{"formula": "alpha-Al2O3", "sg": "R-3c", "case": "Hg atom occupying an Al lattice site (HgAl), net spin 1 μB at charge +2 and 2 μB at charge +1", "xc": "HSE06 hybrid DFT", "remark": "such barriers missed their lab check, and real ones can be far lower", "ΔEb for hole capture, q = +1 (classical, from potential energy curves along the configuration coordinate) [eV]": 0.10, "Marcus hole-capture barrier, q = +1 [eV]": 0.11}
{"formula": "F_O-doped MgZnO2 (Pmc2_1, 1.56% of O sites, 6.6×10^20 cm^-3)", "case": "ordered alloy, periodic array of neutral dopants, site beside 2 Mg and 2 Zn, at the undoped r2SCAN lattice, a competing form, moved to the site beside 2 Mg and 2 Zn, site symmetry m", "xc": "r2SCAN meta-GGA", "remark": "not checked against measurements", "energy relative to the preferred form with site symmetry m [eV]": 0.03, "mean NN distance dNN of F [Å]": 2.154, "shortest F nearest-neighbor distance [Å]": 1.992, "longest bond length around F [Å]": 2.358, "F off-center displacement [Å]": 0.09}
{"formula": "amorphous SiO2 with a surface OH density of 4.1 nm⁻²", "case": "band of the antisymmetric C-H stretch of CH3 bonded to Si (4 modes per cell) at the reacting site after the step O-H* + SiMe3(OMe) → O-SiMe2(OMe)* + CH4, 1.5 nm² cell", "xc": "r2SCAN+rVV10", "remark": "not checked against measurements; one small patch, and a learned potential made the glass; the product may have lower forms", "surface-normal component of the infrared intensity per cell [km/mol]": 4.4}
{"formula": "(0001) face of ruthenium with 25% of its hcp hollows filled by oxygen in a 2×2 superstructure", "case": "C atom (in C2H5; bonded to 3 H and C) of reacted ZnEt2 (split into C2H5Zn (on Ru) and C2H5 (on Ru)), coverage 0.57 per nm²", "xc": "r2SCAN+rVV10", "remark": "other products may be lower", "d_min(C–H) [Å]": 1.09, "max. C-H bond distance [Å]": 1.13, "length of the C–C bond [Å]": 1.51, "height above the topmost non-hydrogen atom of the adsorbate-free surface [Å]": 1.4}
{"formula": "the reaction NiCp2(g) + HCHO(g) → Ni(s) + 2 CpH(g) + CO(g)", "xc": "optB88-vdW//rev-vdW-DF2", "remark": "this method missed its lab check, putting depositions too far uphill", "electronic energy change of the reaction, ΔE [eV]": -0.55, "reaction free energy at 200 °C with each gas at 1 bar [eV]": -1.30, "reaction free energy at 300 °C with each gas at 1 bar [eV]": -1.45, "reaction free energy at 400 °C with each gas at 1 bar [eV]": -1.59}
{"formula": "Ni_2/ZnO(10-10) (wurtzite, bare surface)", "case": "lowest form found, unreacted with the surface", "xc": "rev-vdW-DF2", "remark": "the same calculation in r2SCAN+rVV10 missed its lab check; the intact adatom is only metastable", "binding energy per atom relative to isolated adatoms (positive = bound) [eV]": 0.54, "dissociation energy for loss of one atom as an isolated adatom [eV]": 1.08}
{"formula": "gas-phase ligand exchange SnCl2 + Si(CH3)3(N(CH3)2) → Sn(N(CH3)2)Cl + SiCl(CH3)3", "xc": "ωB97M-V//ωB97X-D3(BJ)", "remark": "not checked against measurements", "enthalpy barrier at 298 K with respect to the free reactants on the singlet potential energy surface [kJ mol⁻¹]": 48.6}
{"formula": "alpha-quartz GeO2", "sg": "P3121", "case": "Mg atom occupying a Ge lattice site (MgGe), charge +2, spin 2, about C1 symmetry, nucleus: Ge with 4 O at 1.72 to 1.82 Å, 4.24 Å from the atom with the most spin", "xc": "r2SCAN on HSE06 geometries", "remark": "a lower, rearranged state exists; the ground state is unsure; the isotropic part lacks core polarization", "isotropic ⁷³Ge hyperfine constant [MHz]": 4.23, "⁷³Ge axial hyperfine parameter b (defined by A∥ = a + 2b) [MHz]": 0.10}
{"formula": "the reaction Si2H6* → 2 SiH3* on Si-terminated NbSi2(10-12) precovered with 9.1 Cl per nm²", "case": "1.53 nm² cell", "xc": "rev-vdW-DF2", "remark": "this method missed its lab check on clean surfaces' barriers; the layer has a lower arrangement that the search missed; the surface itself rearranges; counts from the reactant's rearranged layer; the top may be too high, as its layer is in a higher form than the reactant's; the search may have missed a lower arrangement of the layer; may include a further rebuilding of the surface; getting through the layer probably has a higher barrier; only an estimate, as no saddle converged", "transition-state level on the energy profile, with the gas-phase reactant as zero [eV]": 1.06}
{"formula": "isolated Mn adatom on Ta(110) under 3% biaxial tensile strain", "xc": "RPBE", "remark": "not checked against measurements", "lowest-barrier direction's hop activation energy [eV]": 0.381}
{"formula": "Ti at the Σ11 (332) symmetric tilt boundary about [1-10] in fcc Cu", "case": "substituting for Cu, 0.83 solute atoms per nm²", "xc": "r2SCAN meta-GGA", "shortest titanium-copper distance [Å]": 2.54, "Bader charge on the titanium solute [e]": 1.41, "extra boundary-normal displacement of the grains compared with the clean boundary (positive = expansion) [Å]": 0.03}
{"formula": "bare (010) face of beta-Ga2O3", "case": "surface Ga atom (bonded to 3 O, and to C of the adsorbate; 0.1 Å above the adsorbate-free surface's top heavy atom) beside reacted GaEt3 (split into C4H10Ga (on O) and C2H5 (on Ga)), coverage 0.73 per nm²", "xc": "r2SCAN+rVV10", "remark": "the surface is metastable, as it has a lower form; other products may be lower", "d_min(Ga–O) [Å]": 1.87, "max. Ga-O bond distance [Å]": 1.90, "d(Ga–C_ads) [Å]": 1.96}
{"formula": "hydroxylated monoclinic HfO2(-111), with 2.3 terminal OH and 2.3 bridging OH per nm², after 4.6 exchanges per nm² of OH for F", "case": "one impact of a neutral 25 eV Ar atom, incident along the normal, aimed at a point 0.1 Å from the highest Hf atom, on a line that passes 1.88 Å from F 0.6 Å above the top and 0.10 Å from Hf 0.4 Å below the top, slab at 0 K, depths below the host's highest atom, negative above it", "xc": "r2SCAN molecular dynamics", "remark": "the total energy wasn't well conserved; one trajectory, not a mean", "projectile's kinetic energy 1.2 fs into the simulation [eV]": 25.02, "projectile's kinetic energy 7.1 fs into the simulation [eV]": 25.06, "projectile's kinetic energy 13 fs into the simulation [eV]": 25.07, "projectile's kinetic energy 18.9 fs into the simulation [eV]": 24.43, "projectile's kinetic energy 24.9 fs into the simulation [eV]": 17.44, "projectile's kinetic energy 30 fs into the simulation [eV]": 1.19}
{"formula": "COOH adsorbed on Rh(111) precovered with 1.3 (Cp) per nm²", "case": "1.57 nm² cell", "xc": "rev-vdW-DF2", "shortest adsorbate-to-substrate O–Rh bond distance [Å]": 2.20, "shortest adsorbate-to-substrate C–Rh bond distance [Å]": 1.96, "longest O-C bond length in the adsorbate [Å]": 1.34, "d(O–H) in the adsorbate [Å]": 0.98}
{"formula": "SiH3CH3* → SiH2CH3* + H* on Co-precovered, Si-terminated CoSi2(111) (5.4 Co/nm²)", "case": "1.12 nm² cell", "xc": "harmonic transition-state theory on optB88-vdW//rev-vdW-DF2", "remark": "the same calculation in rev-vdW-DF2 missed its lab check on clean surfaces' barriers; the saddle has no imaginary mode on a rigid slab", "log10 of the reverse rate constant in s⁻¹ at 300 °C, per site at unit coverages": 10.0, "log10 of the reactive uptake coefficient per gas-surface collision at T = 300 °C": 0.0}
{"formula": "β-phase PbF2(111)", "case": "reaction PbH2* → Pb vacancy + PbH2(g) at a top Pb atom (originally bonded to 7 F), 1.35 nm² cell", "xc": "HSE06-D3(BJ)//r2SCAN+rVV10", "remark": "not checked against measurements; a state may be metastable; may include a rearrangement of the surface; the vacancy's form may be peculiar to r2SCAN+rVV10", "etch product desorption energy [eV]": 1.97}